harmonic transition-state theory on RPBE//rev-vdW-DF2 gives cleavage of iodine from surface-bound SiI₂, with SiI and I both staying adsorbed, on CoSi₂(111) terminated by silicon a log₁₀ of the forward rate constant kf (s⁻¹) at 200 °C of 9.8, a log₁₀ of the forward rate constant kf (s⁻¹) at 300 °C of 10.3, a log₁₀ of the forward rate constant kf (s⁻¹) at 400 °C of 10.6, a log10(k_rev/s⁻¹) at 300 °C, per site at unit coverages of 5.7 and a log10 of the fraction of gas-phase collisions with the surface that lead to reaction at 300 °C of 0.0.
HSE06 on r2SCAN geometries predicts that an O atom (bonded to 1 In, 1 Ga and 1 Zn; 3.77 Å from the defect) at interstitial H (charge +1; as a hydroxyl; nearest metals In at 2.6 Å, In at 2.7 Å, In at 2.7 Å, Zn at 2.9 Å and Ga at 3.0 Å) in amorphous In-Ga-Zn oxide (In:Ga:Zn = 3:1:2) (remark: such values missed their lab check; a learned potential made the glass; the structure isn't a minimum in HSE06) has a ¹⁷O QCC (C_Q) of 5.06 MHz.
r2SCAN+rVV10 predicts that a surface O atom (bonded to 4 La; 2.4 Å below the surface's top heavy atom; one of 5 alike) of hydroxylated hexagonal La₂O₃(0001) with a surface OH concentration of 10.0 × 10¹⁴ cm⁻² (remark: one of several forms of this termination; the surface is metastable, as it has a lower form) has a distance from O to its nearest bonded La neighbour of 2.31 angstrom and a longest O–La bond length of 2.45 angstrom.
transition-state theory on r2SCAN+rVV10 predicts that the reaction SiH2Cl2(g) → SiHCl2* + H* (dissociative adsorption) at the two atoms of one dimer (bare Si and bare Si) on Br/Si(001)-(2×1), Br-covered everywhere but the reaction site (2.36 nm² supercell) (remark: this method missed its lab check on barriers) has a log10 k (s⁻¹) for barrier crossing from the adsorbed state, 800 °C of 10.6 and a log10 k (s⁻¹) for barrier crossing from the adsorbed state, 1000 °C of 10.9.
LAK on r2SCAN geometries gives an O atom (bonded to 1 In, 1 Ga and 1 Zn; 2.42 Å from the defect) at an O vacancy (charge +2; the missing O was bonded to 1 In, 1 Ga and 2 Zn; nearest metals Zn at 2.4 Å, In at 2.5 Å, Zn at 2.7 Å, Zn at 2.9 Å and Ga at 3.0 Å) in amorphous In-Ga-Zn oxide (In:Ga:Zn = 1:1:2) (remark: such values missed their lab check; a learned potential made the glass; includes a lasting rearrangement of the glass) a ¹⁷O QCC (C_Q) of 4.65 MHz.
PBE0-D3(BJ)//ωB97X-D3(BJ) predicts that gaseous In(NMe2)2 (name: bis(dimethylamido)indium) (remark: not checked against measurements) has a vertical ionization potential of 6.83 eV, an EA (vertical) of 1.44 eV, an AEA of 1.92 eV and a vertical detachment energy (VDE) of the anion of 2.04 eV.
RPBE//rev-vdW-DF2 gives adsorbed H atom on Si-precovered Rh(111), Si precoverage 15.9 × 10¹⁴ cm⁻² (supercell area of 1.57 nm²) (remark: the same calculation in rev-vdW-DF2 missed its lab check on clean surfaces; the clean surface's cell may differ in width) an adsorption energy difference from the bare surface (positive if weaker) of 0.46 eV.
PBEsol on rescaled r2SCAN geometries gives a free-standing wire, 1.48 nm across and running along [100], of CuAl₂ [I4/mcm] (72 atoms per unit cell, composition Al₄₈Cu₂₄, T = 300 K, transport along the wire axis) (remark: not checked against measurements; partly reconstructed from the ideal cut; the k-mesh may miscount a channel) a ballistic electrical conductance for a chemical potential shift of -0.2 eV of 11.6 G₀, a ballistic electrical conductance for a chemical potential shift of -0.1 eV of 12.2 G₀, a ballistic electrical conductance for a chemical potential shift of +0.1 eV of 11.3 G₀ and a ballistic electrical conductance for a chemical potential shift of +0.2 eV of 10.6 G₀.
LAK gives La₂InGe₂ [P4/mbm] (DFT-r2SCAN optimised crystal structure) an average Fermi velocity of 4.89 ×10⁵ m/s.
B2GP-PLYP-D3(BJ)//ωB97X-D3(BJ) predicts that the formation of the Ga(NH₃)⁺/H⁻ ion pair in electron collisions with free GaH(NH₃) molecules (remark: not checked against measurements) has a thermochemical threshold Eth(0 K) of 7.18 eV.
B3LYP-D4/C-PCM predicts that the fifth transition state in the aqueous cleavage of the Si-O bond of SiF3-OGe(OH)3 (a cluster model of SiGe's oxide) by water (helped by H3PO4) (3 further explicit waters, etchant at 1 mol/L, associative path; at this point: H transfer) has a d(Si–O) for the bond to the leaving group of 1.814 angstrom and a magnitude of the imaginary vibrational frequency of 288 cm⁻¹.
scalar-relativistic CCSD(T) predicts that an isolated pair of neutral F and Cu atoms (lowest electronic state found, relative to the separate atoms) (remark: not checked against measurements) has an energy relative to the separated atoms at R = 1 Å of 29.97 eV, an energy relative to the separated atoms at R = 1.1 Å of 15.35 eV, an energy relative to the separated atoms at R = 1.2 Å of 6.511 eV, an energy relative to the separated atoms at R = 1.3 Å of 1.322 eV, an energy relative to the separated atoms at R = 1.4 Å of -1.599 eV and an energy relative to the separated atoms at R = 1.5 Å of -3.144 eV.
PW6B95-D3(BJ)//ωB97X-D3(BJ) predicts that the gas-phase oxidative addition Ni(CO)3 + CH3OH → NiH(CH3O)(CO)3 (remark: the same calculation in ωB97M-V missed its lab check on transition metals' reaction enthalpies; the path may end in a higher isomer of the product) has an enthalpy of reaction at 298 K of 132.2 kJ mol⁻¹.
r2SCAN with a full core hole predicts that an O atom (neighbours Ga at 1.89 Å (which has 5 O), Ga at 1.92 Å (4 O), In at 2.26 Å (6 O), In at 2.26 Å (5 O)) in amorphous In-Ga oxide (In:Ga = 1:1) (defect-free, quenched sample 4, 1 eV broadening, energy scale calibrated to ZnO's measured peak) (remark: such values missed their lab check; a learned potential made the glass) has an O K-edge XANES onset energy at σ = 0.25 Mb of 532.49 eV, a centre of gravity of the oxygen K-edge X-ray absorption spectrum over 528–548 eV of 538.56 eV, a location of the 1st of 3 maxima in the O K-edge absorption cross-section of 533.5 eV, an O K-edge absorption peak energy (2nd of 3 peaks) of 535.1 eV and an O K-edge absorption peak energy (3rd of 3 peaks) of 537.3 eV.
hybrid DFT (HSE06) gives an interstitial Ta atom (Taᵢ) in beta-Si₃N₄ (charge +1, spin 1, about S6 symmetry, nucleus: Si with 4 N at 1.71 to 1.77 Å, 2.82 Å from the atom with the most spin, mean of 6 alike) (remark: the isotropic part lacks core polarization) a ²⁹Si principal hyperfine coupling constant (smallest in magnitude) of -0.24 MHz, an intermediate-magnitude principal value of the ²⁹Si hyperfine tensor of 0.96 MHz and a ²⁹Si A-tensor eigenvalue of greatest magnitude of 1.46 MHz.
DFT (r2SCAN) predicts that Ga₂O₃ [C2/m] (monoclinic β-Ga₂O₃ type, a > c > b, β = 104°, under uniaxial compressive stress along [100]) has a strain perpendicular to both the compression axis and [010] at 0.8% axial shortening of 0.2 %, a strain perpendicular to both the compression axis and [010] at 2% axial shortening of 0.7 %, a strain perpendicular to both the compression axis and [010] at 4% axial shortening of 1.4 %, a strain perpendicular to both the compression axis and [010] at 6% axial shortening of 2.3 %, a strain perpendicular to both the compression axis and [010] at 8% axial shortening of 3.3 % and a strain perpendicular to both the compression axis and [010] at 8.8% axial shortening of 3.8 %.
DD-RSH-CAM gives an interstitial H atom (Hᵢ) in trigonal Te [P3₁21] (remark: a charge may not be stable; a further charge may be stable; this method missed its lab check) a maximum stable charge state, q_max of 1 e and a minimum stable charge q_min of -1 e.
hybrid DFT (HSE06) predicts that S at the O position (SO) in baddeleyite (ZrO₂) (3-fold Zr-coordinated O site, mean distance 2.09 Å, total magnetic moment 0 μB for q = +6 and 1 μB for q = +5, metastable configuration for q = +6) (remark: it has rearranged away from the named sites; one charge is never the lowest (negative U); an unsure charge correction; the host also self-traps holes; such energies were too low in their lab check) has a vertical optical ionization energy, hole to the valence band, initial charge state +6 of 4.42 eV.
HSE06 + transition-state theory with a kT/h prefactor gives a trivalent silicon defect (neighbors: 2 Ge + 1 O) near the interface of Si-lattice-matched strained Si₀.₇₅Ge₀.₂₅(001) with a HfO₂-on-SiO₂ dielectric (0.4 Å into the Si0.75Ge0.25 from interface 4, the lower (001) face of Si0.75Ge0.25 against SiO2, total charge -1, reaction: Si-H + H in a bond of the channel → bare Si + H2) (remark: one path at one site in one model; the bonds that change differ from those named; the products have a lower arrangement; this method missed its lab check) a log10 of the ZPE-corrected reverse rate constant in s⁻¹ at 125 °C of 5.1 and a log10 of the ZPE-corrected reverse rate constant in s⁻¹ at 400 °C of 8.5.
DFT (r2SCAN) predicts that a Ga atom (bonded to 4 O; 3.47 Å from the defect) at an O vacancy (charge 0; the missing O was bonded to 3 Ga; nearest metals Ga at 1.4 Å, Ga at 1.7 Å, Ga at 2.1 Å, Ga at 3.5 Å and Ga at 3.5 Å) in amorphous In-Ga-Zn oxide (In:Ga:Zn = 1:3:2) (remark: not checked against measurements; a learned potential made the glass; with the core hole its sign may differ) has an initial-state Ga 1s core-level shift (CLS) from the mean Ga binding energy in the defect-free film of 0.19 eV and a Ga 1s binding energy shift in the initial-state approximation, relative to the same atom without the defect of 0.06 eV.
DFT (r2SCAN) gives an O atom (bonded to 2 In and 1 Zn; to 2 In and 1 Ga without the defect; 1.68 Å from the defect) at interstitial H (charge -1; as a hydroxyl; nearest metals Ga at 2.6 Å, In at 2.7 Å, In at 2.8 Å, In at 2.9 Å and Zn at 2.9 Å) in amorphous InGaZnO_x (In/Ga/Zn molar ratio 1/4/1) (remark: not checked against measurements; a learned potential made the glass; metals trap two of the electrons, and in HSE06 such forms are almost never as stable as charge +1; includes a lasting rearrangement of the glass; without the cell's charged background, about 0.2 eV higher per unit of positive charge; with the core hole its sign may differ) an initial-state O 1s core-level shift (CLS) from the mean O binding energy in the defect-free film of -0.70 eV and an O 1s binding energy shift in the initial-state approximation, relative to the same atom without the defect of -0.04 eV.
harmonic transition-state theory on r2SCAN+rVV10//rev-vdW-DF2 predicts that splitting of chemisorbed SiClI₃ into adsorbed SiClI₂ and an iodine adatom on Si-terminated C54-type TiSi₂(111) (remark: the same calculation in rev-vdW-DF2 missed its lab check on barriers) has a log₁₀ of the forward rate constant kf (s⁻¹) at 200 °C of 10.3, a log₁₀ of the forward rate constant kf (s⁻¹) at 300 °C of 10.7, a log₁₀ of the forward rate constant kf (s⁻¹) at 400 °C of 11.1, a log10(k_rev/s⁻¹) at 300 °C, per site at unit coverages of 0.2 and a log10 of the fraction of gas-phase collisions with the surface that lead to reaction at 300 °C of -1.1.
ωB97M-V without VV10//ωB97X-D3(BJ) predicts that gaseous Hf(MeCp)(NMe2)2 (name: bis(dimethylamido)(methylcyclopentadienyl)hafnium) (remark: not checked against measurements) has an isotropic static electronic polarizability of 27.0 Å^3.
hybrid DFT (HSE06) gives a pair made of As at the Si position and Al at the Si position (AsSi–AlSi) in α-quartz SiO₂ (charge -1, spin 1/2, about C1 symmetry, nucleus: O with 1 Si at 1.61 Å and 1 As at 1.84 Å, 1.84 Å from the atom with the most spin) (remark: this charge is never the stable one) a ¹⁷O principal hyperfine coupling constant (smallest in magnitude) of -98.2 MHz, an intermediate-magnitude principal value of the ¹⁷O hyperfine tensor of -98.6 MHz, a ¹⁷O HFC principal value Aii (greatest in magnitude) of -209 MHz and an A_iso^core(¹⁷O) of 28.9 MHz.
optB88-vdW//rev-vdW-DF2 gives the reaction CH3NHC* → CH2NHC* + H* on Ni-terminated δ-Ni2Si(100) (axes b < a < c) (remark: not checked against measurements) a reaction energy with each species adsorbed separately of 0.65 eV.
HSE06 on r2SCAN geometries predicts that a Ga atom (bonded to 4 O; to 5 O without the defect; 2.88 Å from the defect) at interstitial H (charge -1; as a hydroxyl; nearest metals Zn at 2.2 Å, Zn at 2.4 Å, In at 2.8 Å, Ga at 2.9 Å and Zn at 3.1 Å) in amorphous form of InGaZnO₄ (remark: such values missed their lab check; a learned potential made the glass; metals trap two of the electrons, and in HSE06 such forms are almost never as stable as charge +1; includes a lasting rearrangement of the glass) has a ⁷¹Ga quadrupole coupling C_Q (eQV_zz/h) of 6.0 MHz.
LAK on r2SCAN geometries gives aluminum-doped 3C-SiC (F-43m) with [Al_Si] = 4.5×10²⁰ cm⁻³ (0.926% of that sublattice) (regularly spaced neutral dopants, constrained to the pristine r2SCAN cell, no SO coupling) (remark: the same calculation in HSE06 missed its lab check) a calculated doping-induced band gap change between the host-like band edges of -0.026 eV.
rev-vdW-DF2 gives the SiCl adlayer on the Si-terminated TaSi₂(10-12) surface (supercell area of 1.53 nm²) a work function Φ at 7.9 nm⁻² of 5.37 eV, a mean net charge per adsorbate from Bader analysis, coverage 7.9 per nm² of -0.15 e, a work function Φ at 8.5 nm⁻² of 5.33 eV, a mean net charge per adsorbate from Bader analysis, coverage 8.5 per nm² of -0.15 e, a work function Φ at 11.8 nm⁻² of 5.53 eV and a mean net charge per adsorbate from Bader analysis, coverage 11.8 per nm² of -0.10 e.
PBEsol on r2SCAN+rVV10 geometries gives a shorted capacitor of polar (Pca21) Hf0.5Zr0.5O2 (001) between W(110) electrodes (8 cation planes thick, ordered alloy, bcc W strained to fit the film, abrupt single-domain model, polarization counted from cubic fluorite, with 1/2 O added for each outermost cation at its top interface, polarized away from the top interface) (remark: not checked against measurements) an out-of-plane electric field in the film (negative when opposite to the polarization) of 1.0 MV/cm.
RPBE//r2SCAN+rVV10 gives the etch step SOCl2(g) → Cl (on 1 Al) + SOCl (on 1 Al and 1 N) (SOCl2 breaking its S-Cl bond) on bare AlN(10-10) (0.93 nm² cell) (remark: not checked against measurements) a reaction energy ΔEr (product relative to isolated reactants) of -3.43 eV.
transition-state theory on CCSD(T)//PBE0-D3(BJ) predicts that the gas-phase reaction Hf(tBu)Cl3 → HfHCl3 + Me2C=CH2 (remark: not checked against measurements) has a log10[k∞(200 °C)/s⁻¹] of -1.6, a log10[k∞(300 °C)/s⁻¹] of 1.0 and a log10[k∞(400 °C)/s⁻¹] of 2.9.
DFT (r2SCAN) predicts that 1.3×10²¹ cm⁻³ Ge-doped SiC (polytype 4H, P63mc, C-site dopant fraction 2.78%) (periodic array of neutral dopants, site beside 4 Si (quasi-cubic), at the undoped r2SCAN lattice, a competing form, moved to the site beside 4 Si (hexagonal), site symmetry 3m) (remark: not checked against measurements) has an energy relative to the preferred configuration with 3m site symmetry of 0.02 eV, an average bond length around Ge of 2.151 angstrom, a shortest bond length around Ge of 2.145 angstrom, a longest bond length around Ge of 2.168 angstrom and a displacement of the Ge atom from its ideal lattice site of 0.01 angstrom.